First-principles data

* orthorhombic IrSi in Pnma, point defect S_i, most stable site, S next to 1 Si and 3 Ir, host Si displaced off the lattice sites, S taken from S2 gas: DFT-r2SCAN (remark: not checked against measurements) solution energy (without zero-point energy) 2.27 eV, solution energy (with zero-point energy) 2.33 eV
* hexagonal TaN in P-62m, point defect Mn_Ta, the lowest of the inequivalent sites: optB86b-vdW on r2SCAN geometries (remark: not checked against measurements; may not be converged with the cell's size) solution energy (against bulk Mn and bulk Ta) 1.94 eV
* added Ga atom in a-Ti42Si8N50, relaxed from the largest voids, mean over sites: RPBE on r2SCAN geometries (remark: not checked against measurements; a learned potential made the glass; the glass settled further at some sites) solution energy (against bulk Ga) 0.63 eV
* hexagonal AlTi2C in P6_3/mmc, point defect Ni_C: DFT-r2SCAN (remark: not checked against measurements) solution energy (against bulk Ni and diamond) 3.33 eV
* TiB2 in P6/mmm, Sc on Ti's site, rich limits set by the pure elements or spontaneous vacancies, ignoring other compounds: PBEsol on r2SCAN geometries (remark: not checked against measurements; may not be converged with the cell's size) solution energy (Ti-rich, Sc from bulk Sc) 0.65 eV, solution energy (B-rich, Sc from bulk Sc) -2.74 eV
* orthorhombic RhSi in Pnma, point defect Fe_Si, rich limits set by the pure elements or spontaneous vacancies, ignoring other compounds: RPBE on r2SCAN geometries (remark: not checked against measurements) solution energy (Rh-rich, Fe from bulk Fe) 0.99 eV, solution energy (Si-rich, Fe from bulk Fe) 2.57 eV
* Ta5N6 in P63/mcm, Ag on Ta's site, the lowest of the inequivalent sites: RPBE on r2SCAN geometries (remark: not checked against measurements) solution energy (against bulk Ag and bulk Ta) 3.59 eV
* added Ta atom in a-Al2O3, charge 0, mean over cells' lowest sites: PBEsol on r2SCAN geometries (remark: not checked against measurements; a learned potential made the glass; this method may prefer other sites) solution energy (against bulk Ta) 4.25 eV, solution energy (against a free Ta atom) -4.68 eV
* hexagonal AlTi2N in P6_3/mmc, point defect Pd_N: optB86b-vdW on r2SCAN geometries (remark: not checked against measurements) solution energy (against bulk Pd and N2) 7.93 eV
* hexagonal WC in P-6m2, point defect Fe_W, rich limits set by the pure elements or spontaneous vacancies, ignoring other compounds: DFT-r2SCAN (remark: not checked against measurements) solution energy (W-rich, Fe from bulk Fe) 2.53 eV, solution energy (C-rich, Fe from bulk Fe) 2.07 eV
* added Rh atom in a-Si4O5N2, charge +3, Fermi level at mid-gap, mean over cells' lowest sites: DD-PBE0 on r2SCAN geometries (remark: not checked against measurements; a learned potential made the glass) solution energy (against a free Rh atom) 3.73 eV
* RhAl in Pm-3m, Zn on Rh's site, rich limits set by the pure elements or spontaneous vacancies, ignoring other compounds: RPBE on r2SCAN geometries (remark: not checked against measurements) solution energy (Rh-rich, Zn from bulk Zn) 2.42 eV, solution energy (Al-rich, Zn from bulk Zn) 0.84 eV
* cubic AlSc in Pm-3m, point defect Ti_Al: PBEsol on r2SCAN geometries (remark: not checked against measurements) solution energy (against bulk Ti and bulk Al) 0.62 eV
* interstitial W in a-C:H (36 at.% H), charge 0, mean over cells' lowest sites: DFT-r2SCAN (remark: not checked against measurements; the glass is a bond-switching model; the glass settled further in some cells; an electronic state is unsure) solution energy (against bulk W) 3.02 eV, solution energy (against a free W atom) -4.90 eV
* PtAl2 in Fm-3m, interstitial Ar, most stable site, Ar takes a site of Pt and pushes that atom out, Ar next to 8 Al and 1 Pt, host Pt displaced off the lattice sites, Ar taken from Ar gas: r2SCAN+rVV10 on rescaled r2SCAN geometries (remark: not checked against measurements; the lowest interstitial has a host atom off its site, which may take a high barrier to reach; in the undisturbed crystal it would dissolve less, bind to vacancies much more strongly and perhaps move faster) solution energy (without zero-point energy) 4.62 eV, solution energy (with zero-point energy from r2SCAN) 4.65 eV
* interstitial Bi in a-SiN:H with 20 at.% H, charge -1, Fermi level at mid-gap, mean over cells' lowest sites: DD-PBE0 on r2SCAN geometries (remark: not checked against measurements; the glass is a bond-switching model; the guest binds to a flaw of the glass in some cells) solution energy (against a free Bi atom) 0.18 eV
* orthorhombic ZrSi2 in Cmcm, point defect Hf_Zr: optB86b-vdW on r2SCAN geometries (remark: not checked against measurements) solution energy (against bulk Hf and bulk Zr) 0.31 eV
* RuAl in Pm-3m, Nb on Ru's site: optB86b-vdW on r2SCAN geometries (remark: not checked against measurements) solution energy (against bulk Nb and bulk Ru) 0.67 eV
* cubic Mo3Si in Pm-3n, point defect Ru_Si: DFT-r2SCAN (remark: not checked against measurements) solution energy (against bulk Ru and bulk Si) 1.85 eV
* V2N in P-31m, Mn on N's site, the lowest of the inequivalent sites, rich limits set by the pure elements or spontaneous vacancies, ignoring other compounds: DFT-r2SCAN (remark: not checked against measurements) solution energy (V-rich, Mn from bulk Mn) 2.91 eV, solution energy (N-rich, Mn from bulk Mn) 6.19 eV
* ZrC in Fm-3m, Ir on C's site, rich limits set by the pure elements or spontaneous vacancies, ignoring other compounds: optB86b-vdW on r2SCAN geometries (remark: not checked against measurements) solution energy (Zr-rich, Ir from bulk Ir) 3.78 eV, solution energy (C-rich, Ir from bulk Ir) 4.97 eV
* added Au atom in a-InGaZnO4, charge +3, Fermi level at mid-gap, mean over cells' lowest sites: DD-PBE0 on r2SCAN geometries (remark: not checked against measurements; a learned potential made the glass) solution energy (against a free Au atom) -1.96 eV
* hexagonal VN in P-6m2, point defect Rh_i: DFT-r2SCAN (remark: not checked against measurements) solution energy (against bulk Rh) 12.40 eV
* W2C in P-31m, interstitial Sn: PBEsol on r2SCAN geometries (remark: not checked against measurements; a lower, disordered structure isn't counted) solution energy (against bulk Sn) 8.01 eV